According to CAM-B3LYP, Hg$_{4}$CdS$_{2}$Se$_{3}$ (Cm) (remark: doubtful: it includes the strain energy of another functional's geometry) has an energy of mixing from Cd5S2Se3 and Hg5S2Se3 in the Cm structure of 2.123 meV/atom.
According to CAM-B3LYP, Hg$_{3}$Cd$_{2}$S$_{2}$Se$_{3}$ (Cm) (remark: doubtful: it includes the strain energy of another functional's geometry) has an energy of mixing from Cd5S2Se3 and Hg5S2Se3 in the Cm structure of 25.73 meV/atom.